| compound | symmetry | functional | result |
|---|---|---|---|
| monoclinic MgCd2O3 | Cc | r²SCAN | Mg-projected mean phonon frequency 350 cm⁻¹; Cd-projected mean phonon frequency 120 cm⁻¹; O-projected mean phonon frequency 414 cm⁻¹ |
| tetragonal BiCoSbO6 | P42nm | r2SCAN+U | mean vibrational frequency 356 cm⁻¹; Debye temperature from the first moment of the phonon density of states 684 K; max. phononic bandgap width 58 cm⁻¹; zero-point energy 66.3 meV/atom; specific heat at constant volume at 298 K 0.354 J/(g K) |